DFT results

HSE06+D3(BJ) predicts that V3S4Se2 (P3m1) has a maximum local spin moment of 1.107 μ_B. M08-SO predicts that CsFeO₆I (P312, #149) (at 5 GPa) has a maximum local spin moment of 2.275 μ_B and a 50th-percentile optical transition energy of 14.00 eV. PBEsol+SOC predicts that KRbU2O6 (Fm-3m) has a maximum local spin moment of 0.816 μ_B and a largest orbital moment magnitude on any atom of 0.916 μ_B. LDA gives VTe₂ (Pa3̄, #205) a maximum local spin moment of 2.222 μ_B, an energy relative to the 1T phase of 155.2 meV per atom, a G_Hill of 42.98 GPa, an E_VRH of 108.3 GPa, a Poisson's ratio νH in the Hill approximation of 0.260 and a speed of sound (longitudinal, polycrystalline) of 4.345 km s⁻¹. HLE17 gives NdSH (P4/nmm) a maximum local spin moment of 2.971 μ_B. HSE06 predicts that TiVO₄ (I4₁md, #109) (+2% uniaxial strain along [100]) has a maximum local spin moment of 1.017 μ_B. PBE+U gives CsMn₂F₅ (Imma, #74) a maximum local spin moment of 4.670 μ_B. HSE06 predicts that CdCoO₂ (P4/mmm, #123) has a maximum local spin moment of 2.754 μ_B. r2SCAN predicts that SrBiFeNbO₆ (R3, #146) has a maximum local spin moment of 3.545 μ_B. r2SCAN gives SrRuTeO₆ (P312, #149) (-2.25% biaxial strain in the (0001) plane, other dimensions held) a maximum local spin moment of 1.277 μ_B, a strain energy of 16.38 meV per atom and an average in-plane stress (tensile positive) of -8.594 GPa. HSE06 gives KNaPuCl₆ (Cm, #8) a maximum local spin moment of 4.245 μ_B. rev-vdW-DF2+SOC gives C₁₀H₁₀FeN₄O₁₀ (P1̄, #2) (at 4.5 GPa) (remark: doubtful: the cells may be in different spin or electronic states, so their differences needn't come from the stated change) a maximum local spin moment of 3.598 μ_B.